First-principles data

DFT (r2SCAN) predicts that tetragonal MnCo3Ga4 in P4/mmm, #123 (remark: doubtful: it includes the strain energy of another functional's geometry) has an E_form of -0.18 eV/atom.